DFT results

Compound; Symmetry; Case; Functional; Remark; Trap level Et − Ev (1+/3−) [eV]; Trap depth Ec − Et (1+/3−) [eV]
TlBiTe2 (thallium bismuth telluride); R-3m; vacancy on the Bi sublattice (VBi); r²SCAN+rVV10 with HSE06 band edges; further charges may be stable; 0.11; 0.56